Calculated properties

r2SCAN run on MoC (space group P-6m2, hexagonal), Au diffusion by exchange with a vacancy, on C's site, paired with a vacancy of C (remark: this method missed its lab check; an upper bound) finished: E_a for diffusion at constant c_v = 2.39 eV
HSE06 on r2SCAN+rVV10 geometries run on orthorhombic Pbcn Hf0.5Zr0.5O2, clamped to the polar phase's (101) plane at +3% biaxial strain, in its own lowest orientation, one quasi-random Hf16Zr16O64 cell (remark: not checked against measurements) finished: shift of the highest occupied level from its position in the polar Pca2_1 film, using anion alignment = -0.47 eV, CBM position referenced to the CBM of the polar Pca21 film, using anion alignment = 0.29 eV
PBEsol on r2SCAN geometries run on Ti (space group P63/mmc), interstitial Ir (remark: not checked against measurements) finished: solution energy of Ir relative to bulk Ir = 0.33 eV
ωB97M-V/SMD//B3LYP-D4 run on aqueous reaction of water with the InN model cluster InCl2(H2O)-NHIn(OH)2(H2O) that breaks the In–N bond, 3 further explicit waters, in pure water, hydrolysis (remark: this method missed its lab check; includes the metal's uptake of water; the metal may hold too few waters; forms with a further bridge, which can be much lower, were left out) finished: relative electronic energy of the pre-reactive complex (separated reactants set to zero) = -92.1 kJ/mol, electronic energy of the transition state relative to the separated reactants (In-N breaks and 2 H transfers) = -18.8 kJ/mol, E_el(product complex) − E_el(separated reactants) = -102.5 kJ/mol
transition-state theory on r2SCAN+rVV10 run on beta-Si3N4 (0001) surface, 6.0 NH2/nm² + 6.0 NH/nm², reaction N-H* + CoCp(CO)2 → N-Co(CO)2* + CpH (first ligand exchange), 1.50 nm² cell (remark: this method missed its lab check on barriers; the products lie above the transition state) finished: log10 of the surface reaction rate constant in s⁻¹, starting from the adsorbed state, at 100 °C = -14.8, log10 of the surface reaction rate constant in s⁻¹, starting from the adsorbed state, at 200 °C = -9.0, log10 of the surface reaction rate constant in s⁻¹, starting from the adsorbed state, at 300 °C = -5.3, log10 of the surface reaction rate constant in s⁻¹, starting from the adsorbed state, at 400 °C = -2.6
rev-vdW-DF2 run on clean rutile TiO2 (110) surface, ordered monolayer of the amine C12H27N (R-NH2 → RNH2*, R = dodecyl), 2.61 molecules per nm², 1 per cell (remark: this kind of calculation missed its lab check; sensitive to the slab's thickness; such tilts were far too large) finished: chain tilt angle from the surface normal = 63 degrees
DD-PBE0 on HSE06 geometries run on cubic Y2O3, F-Hf pair (FO–HfY), charge -2, spin 1, on the Y site with 6 O at a mean 2.28 Å, about C1 symmetry, nucleus: Y with 5 O at 2.23 to 2.38 Å, with the most spin finished: site spin magnetisation (Voronoi-cell integration) = 0.210 electrons
ωB97M-V//PBE0-D3(BJ) run on gas-phase reaction GaH2(CF3) → GaH + CHF3 (remark: not checked against measurements) finished: G(products) − G(reactants) at 298 K and 1 bar = -6 kJ/mol, G(products) − G(reactants) at 500 K and 1 bar = -32 kJ/mol
DD-PBE0 on HSE06 geometries run on tetragonal TiSrO3 (space group I4/mcm, tetragonal), Mg-vacancy pair (MgTi–VO), charge +1, spin 1/2, on the O site with 4 Sr and 2 Ti at a mean 2.49 Å, about C1 symmetry, nucleus: Mg with 5 O at 1.94 to 2.01 Å, part of the defect, 4.21 Å from the atom with the most spin (remark: this charge is never the stable one; some of the distortion may be the host's own; the isotropic part lacks core polarization) finished: A_iso(²⁵Mg) = -0.01 MHz, axial component b of the ²⁵Mg hyperfine tensor (A_∥ = A_iso + 2b) = -0.05 MHz
LAK ΔSCF on r2SCAN geometries run on amorphous oxide of In and Ga in the atomic ratio 1:5, O atom (neighbours Ga at 1.82 Å (which has 4 O), Ga at 1.89 Å (4 O), Ga at 2.12 Å (5 O); 2.59 Å from the defect) at an O vacancy (charge 0; the missing O was bonded to 3 Ga; nearest metals Ga at 1.4 Å, Ga at 1.7 Å, Ga at 2.1 Å, Ga at 3.1 Å and Ga at 3.6 Å) (remark: not checked against measurements; a learned potential made the glass) finished: core-electron binding energy shift ΔCEBE of O 1s from the O mean in the defect-free film = -0.42 eV
r2SCAN+rVV10 run on rock salt AlN with Zn on 12.5% of the cation sites and W on 4.17% of the cation sites, stress-free, one quasi-random Al40Zn6W2N48 cell finished: ECN of N = 5.8, average length of bonds to N = 2.037 Å
r2SCAN with HSE06 band edges + a hydrogenic model with r2SCAN's band mass run on ordered inverse spinel SnZn2O4 (space group P4_122, tetragonal), interstitial H atom (H_i) (remark: a lower state may be missing; the host's gap may be too narrow) finished: charge-state transition level (+/0) referenced to the VBM = 3.24 eV, charge-state transition level (+/0) under the CBM = 0.03 eV
DD-RSH-CAM run on wurtzite BeO, K substituting for Be (KBe) finished: nearest-neighbor K-O distance (charge state +2) = 2.11 Å, K displacement from the ideal lattice site, charge state +2 = 0.17 Å, nearest-neighbor K-O distance (charge state +1) = 2.10 Å, K displacement from the ideal lattice site, charge state +1 = 0.17 Å, nearest-neighbor K-O distance (charge state 0) = 2.07 Å, K displacement from the ideal lattice site, charge state 0 = 0.18 Å
optB86b-vdW on r2SCAN geometries run on Ta2C (space group P-3m1, trigonal), Mg diffusion by exchange with a vacancy, on Ta's site, paired with a vacancy of Ta (remark: not checked against measurements) finished: solute–vacancy binding enthalpy at 0 K (positive when the pair is bound) = 0.81 eV
rev-vdW-DF2 run on (101) surface of α-cristobalite SiO2 with 4.9 Q³ silanols/nm², band of the Si-O stretch of OH bonded to Ir and Si (one mode per cell) at the reacting site after the step O-H* + Ir(EtCp)(cod) → O-Ir(cod)* + EtCpH (cod = 1,5-cyclooctadiene), 1.6 nm² cell (remark: the product may have lower forms) finished: ⟨d⟩ of the stretching bonds = 1.682 Å
r2SCAN run on amorphous In-Ga-Zn oxide (In:Ga:Zn = 2:3:1), O atom (bonded to 2 In and 2 Ga; 2.73 Å from the defect) at interstitial H (charge -1; as H on metal; nearest metals Ga at 1.5 Å, Ga at 2.4 Å, Ga at 2.8 Å, Ga at 3.1 Å and Ga at 3.3 Å) (remark: not checked against measurements; a learned potential made the glass; usually not the lowest form at this charge; includes a lasting rearrangement of the glass; without the cell's charged background, about 0.2 eV higher per unit of positive charge; with the core hole its sign may differ) finished: initial-state contribution to the O 1s binding energy shift from the average over O atoms in the defect-free film = 0.31 eV, initial-state O 1s core-level shift (CLS) from the same atom's binding energy in the pristine structure = -0.37 eV
r2SCAN run on amorphous oxide of In and Zn in the atomic ratio 5:1, O atom (bonded to 3 In and 1 Zn; 2.85 Å from the defect) at an O vacancy with one H 2.3 Å away (charge -1; as H on metal; the missing O was bonded to 1 In and 2 Zn; the metals nearest to the vacant site are Zn at 1.5 Å, Zn at 1.6 Å, In at 1.8 Å, In at 3.0 Å and In at 3.7 Å) (remark: not checked against measurements; a learned potential made the glass; it may ionize in a larger cell; metals trap two of the electrons, and in HSE06 such forms are almost never as stable as charge +1; without the cell's charged background, about 0.2 eV higher per unit of positive charge; with the core hole its sign may differ) finished: initial-state contribution to the O 1s binding energy shift from the average over O atoms in the defect-free film = 0.03 eV, initial-state O 1s core-level shift (CLS) from the same atom's binding energy in the pristine structure = -0.09 eV
r2SCAN + T-matrix run on 4H-SiC (space group P6_3mc, hexagonal), Cr substituting for C (CrC), 4H polytype, quasi-cubic (k) C site, charge +1, 3 unpaired electrons, Cr relaxed off the site, like an interstitial beside a vacancy (remark: not checked against measurements; the defect's scattering is probably a little low; a charged defect's resonance can depend on the cell's size; leaves out scattering by the defect's spin or reorientation) finished: lowest resonant phonon-scattering frequency, sharp or broad, from the scattering phase shifts = 4.5 THz
DD-PBE0 on HSE06 geometries run on ZrHfO4 (space group Pc, monoclinic), N-Ti pair (NO–TiHf), polar orthorhombic phase, Hf and Zr in alternate (001) planes, charge 0, spin 1/2, on the O site with 2 Hf and 1 Zr at a mean 2.11 Å, about C1 symmetry, nucleus: O with 2 Zr at 2.03 to 2.15 Å and 1 Hf at 2.14 Å, 2.88 Å from the atom with the most spin (remark: this charge is never the stable one) finished: isotropic ¹⁷O hyperfine constant A_iso = -6.65 MHz, anisotropic ¹⁷O hyperfine coupling constant b (A∥ = a + 2b) = -3.13 MHz, eQV_zz/h at the ¹⁷O nucleus = 1.84 MHz, site spin magnetisation (Voronoi-cell integration) = 0.017 electrons
DLPNO-CCSD(T)/CBS//B3LYP-D4 plus ωB97M-V/SMD solvation run on oxidative reaction of H2O2 with the Si–H bond of the silicon model cluster SiH(SiH3)2–H in aqueous medium, 2 further explicit waters, etchant at 1 mol/L, an alternative to the lowest path found, one-step oxidation (remark: this method missed its lab check; a closed shell was kept, though an open one is lower) finished: Gibbs free energy barrier at 25 °C (largest rise from the reactants or any preceding minimum) = 147.3 kJ/mol
DD-PBE0 on HSE06 geometries run on ZrSiO4 (space group I4_1/amd, tetragonal), F-vacancy pair (FO–VZr), charge 0, spin 1/2, about C1 symmetry, nucleus: O with 1 Si at 1.61 Å and 2 Zr at 2.15 to 2.28 Å, 2.72 Å from the atom with the most spin (remark: this charge is never the stable one) finished: isotropic ¹⁷O hyperfine constant A_iso = -1.78 MHz, anisotropic ¹⁷O hyperfine coupling constant b (A∥ = a + 2b) = -4.70 MHz, site spin magnetisation (Voronoi-cell integration) = 0.024 electrons
r2SCAN+rVV10 run on Ge(110) capped by a monolayer of F, one on each topmost Ge, etch step (*Ge)GeF3 + H(g) → *Ge• + GeHF3(g) (H• breaking the last Ge-Ge back bond; once the site has reacted with 2 F2), 1.36 nm² cell finished: zero-point energy correction to the activation barrier, relative to the adsorbed state = 0.04 eV, ZPE(TS) − ZPE(separated reactants) = 0.06 eV, ZPE correction to E_ads before reaction = 0.02 eV
r2SCAN run on amorphous oxide of In and Ga in the atomic ratio 1:2, In atom (bonded to 5 O at 2.03 to 2.32 Å), defect-free, quenched sample 7 (remark: such values missed their lab check, which had only other elements; a learned potential made the glass) finished: indium-115 quadrupolar coupling C_Q = -258 MHz, η_Q = 0.69
B3LYP-D4/C-PCM run on second TS of hydrolytic Al–As bond scission by H2O in aqueous Al(OH)2(H2O)-AsH2 (a molecular model of AlAs), 3 further explicit waters, in pure water, hydrolysis; at this point: H transfer finished: d(Al–As) for the bond to the leaving group = 4.219 Å, imaginary frequency (absolute value) = 902 1/cm
transition-state theory on PBEsol run on one Ti adatom at the A step of Zr(0001), the step with a square microfacet (remark: the same calculation in r2SCAN+rVV10 missed its lab check on barriers; functionals disagree on its spin) finished: hop-over (roll-over) step-descent rate per path at 25 °C = 960000 s⁻¹, hop-over (roll-over) step-descent rate per path at 100 °C = 1.5e+07 s⁻¹, hop-over (roll-over) step-descent rate per path at 250 °C = 3.5e+08 s⁻¹, hop-over (roll-over) step-descent rate per path at 400 °C = 2e+09 s⁻¹
HSE06 on r2SCAN geometries run on amorphous oxide of Ga and Zn in the atomic ratio 5:1, Ga atom (bonded to 4 O at 1.81 to 1.91 Å), defect-free, quenched sample 7 (remark: such values missed their lab check; a learned potential made the glass) finished: ⁷¹Ga quadrupole coupling constant (C_Q) = -23.9 MHz
binary-encounter-Bethe (BEB) theory on G0W0 levels//ωB97X-D3(BJ) run on gaseous NbCl4(NEtMe), name: tetrachloro(ethylmethylamido)niobium (remark: not checked against measurements) finished: ⟨σ_ion v⟩ for Maxwellian electrons at kT_e = 2 eV = 6.3e-16 m³/s, ⟨σ_ion v⟩ for Maxwellian electrons at kT_e = 3 eV = 5.7e-15 m³/s, ⟨σ_ion v⟩ for Maxwellian electrons at kT_e = 5 eV = 4e-14 m³/s, ⟨σ_ion v⟩ for Maxwellian electrons at kT_e = 10 eV = 2.1e-13 m³/s
HSE06-D3(BJ)//r2SCAN+rVV10 run on bare InAs(110), etch step *InF + F2(g) → *InF-F + F (on 1 As), where F is shared with In (F2 splitting its F-F bond; once the site has reacted with 1 F2), 1.57 nm² cell (remark: not checked against measurements) finished: E_ads before reaction (negative = bound) = -0.01 eV, reaction energy from the separated reactants to the product = -5.40 eV
r2SCAN+rVV10 run on PH3 adsorbed on the clean GaSb(110) surface, coverage 0.63 per nm², intact (remark: this method missed its lab check) finished: E_ads (negative for stable adsorption) = -0.80 eV
r2SCAN+rVV10//rev-vdW-DF2 run on reaction Rh(C2H4)2(acac)* + H* → Rh(C2H4)2* + Hacac* on Rh(111) precovered with 10.2 H per nm², 1.57 nm² cell, Hacac: acetylacetone (enol), acac: acetylacetonate (remark: the same calculation in rev-vdW-DF2 missed its lab check on clean surfaces' barriers; only an estimate, as no saddle converged; the slab's lower magnetic state isn't used; the clean surface's cell may differ in width; the clean surface's value is doubtful) finished: transition-state energy relative to that on the clean surface, both referenced to the gas phase = 0.59 eV
HSE06//r2SCAN+rVV10 run on Cl-substituted hexagonal La2O3(0001), initially bare, with 7.5 O per nm² each swapped for 2 Cl, reaction O(surface) + Cl2(g) → 2 Cl(surface) + 1/2 O2(g), 1.20 nm² cell (remark: not checked against measurements; a rebuilt layer, which a real surface needn't reach) finished: ΔE_r averaged over coverage from 0 to this value = -2.09 eV
LAK on r2SCAN geometries run on amorphous oxide with a metal composition of In:Ga:Zn = 5:1:3, Zn atom (bonded to 4 O and 1 H; to 4 O without the defect; 1.98 Å from the defect) at an O vacancy with one H 2.4 Å away (charge -1; as H on metal; the missing O was bonded to 2 In, 1 Ga and 1 Zn; the metals nearest to the vacant site are In at 1.5 Å, In at 1.8 Å, Zn at 2.6 Å, Ga at 2.9 Å and Zn at 3.7 Å) (remark: such values missed their lab check; a learned potential made the glass; it may ionize in a larger cell; metals trap two of the electrons, and in HSE06 such forms are almost never as stable as charge +1; the sign means little, as η is near 1) finished: ⁶⁷Zn quadrupolar coupling constant C_Q = 10.7 MHz